* Pb2BiF7 (space group Cm): PBEsol, on the structure from r2SCAN electronic permittivity in PBEsol 3.5